Q: What does r2SCAN+rVV10 give for TlPbXeF$_{3}$ (P4/nmm)?
A: The magnetization M is 0.00 μ_B/atom.

Q: What does GGA-PBE give for the praseodymium iridium copper germanide PrIrCuGe$_{2}$ (P4/nmm)?
A: The rigidity modulus is 42 GPa and the modulus of elasticity in tension is 112 GPa.

Task: estimate the r²SCAN result for the Ho-Ir-Cd compound Ho$_{6}$Ir$_{2}$Cd (P-6).
Answer: ρ 10.74 g/cc, energy relative to competing phases 80 meV per atom and density of states at the Fermi level 1.07 per eV per atom

Task: estimate the r²SCAN result for the Co-Ni compound CoNi$_{5}$ (P-62m).
Answer: largest atom-resolved magnetic moment 2.09 Bohr magnetons, magnetic polarization J 1.02 T, absolute value of the spin polarization at E$_{F}$ 77 % and FM stabilisation energy against the most favourable competing order 65 meV per magnetic atom